Calculated properties

LAK on r2SCAN geometries gives an O atom (bonded to 1 In and 2 Ga; 2.62 Å from the defect) at an O vacancy holding one H (charge -1; as H on metal; the missing O was bonded to 3 In; nearest metals In at 1.9 Å, In at 1.9 Å, In at 2.0 Å, Zn at 2.9 Å and Ga at 3.5 Å) in amorphous InGaZnO4 generated with a cooling rate of 3 K/ps (remark: such values missed their lab check; a learned potential made the glass; metals trap two of the electrons, and in HSE06 such forms are almost never as stable as charge +1; includes a lasting rearrangement of the glass) a NQCC C_Q for ¹⁷O of 4.86 MHz.